We ran hybrid DFT (HSE06) on Al on Hf's site next to interstitial H in monoclinic HfO2 in P21/c (charge -1, spin 1/2, about C1 symmetry, nucleus: Hf with 7 O at 2.05 to 2.24 Å, 3.43 Å from the atom with the most spin) (remark: hardly checked against measurements for such a metal; this charge is never the stable one; the orbital term is left out, and may be large; the isotropic part lacks core polarization) and found that its isotropic ¹⁷⁷Hf hyperfine coupling a is 20.2 MHz and its axial ¹⁷⁷Hf hyperfine coupling b (A∥ = a + 2b) is -1.00 MHz.